Calculated properties

compound & case & method & remark & shortest pseudocubic lattice parameter [Å] & b$_{pc}$ (a$_{pc}$ ≤ b$_{pc}$ ≤ c$_{pc}$) [Å] & longest cell edge in the pseudocubic setting [Å] \\
\hline
polar orthorhombic (Pca21) HfO2 with Y on 6.25% of the cation sites and compensating vacancies on 1.56% of the O sites & clamped to the polar phase's (111) plane at 0% biaxial strain, in its own lowest orientation, one quasi-random Hf30Y2O63 cell & r²SCAN+rVV10 & not checked against measurements & 5.036 & 5.079 & 5.240 \\